Compound & Space group & Method & Result \\
\hline
RhHfLiGe & F$\bar{4}$3m & WC & lowest optical phonon at the zone centre (negative if imaginary) 169.1 cm⁻¹ \\
CoZr$_{2}$Sb & P2$_{1}$/m & PET-OMat-S (machine-learned potential) & lowest optical phonon at the zone centre (negative if imaginary) 80.50 cm⁻¹ \\
NaMoIn2F6 & Fm-3m & DFT (PBEsol) & lowest optical phonon at the zone centre (negative if imaginary) -67.79 cm⁻¹ \\
ordered Ta$_{0.5}$Nb$_{0.5}$N & Imm2 & PET-MAD-S 1.6 (machine-learned potential) & lowest optical phonon at the zone centre (negative if imaginary) 210.9 cm⁻¹ \\
PdLuLiGe & F$\bar{4}$3m & MACE-MPA-0 (machine-learned potential) & lowest optical phonon at the zone centre (negative if imaginary) 120.0 cm⁻¹ \\
B$_{3}$Al$_{5}$As$_{3}$P$_{5}$ & R3m & PET-MAD-S 1.6 (machine-learned potential) & lowest optical phonon at the zone centre (negative if imaginary) 48.83 cm⁻¹ \\
AlIrF$_{6}$ & R$\bar{3}$ & DFT (PBEsol) & lowest optical phonon at the zone centre (negative if imaginary) 154.8 cm⁻¹; mean electronic relative permittivity 2.781; long-wavelength refractive index (mean over directions) 1.668; birefringence (extraordinary less ordinary index) 0.043 \\
Ca3HfCrO7 & I4mm & MACE-MPA-0 (machine-learned potential) & lowest optical phonon at the zone centre (negative if imaginary) -92.56 cm⁻¹ \\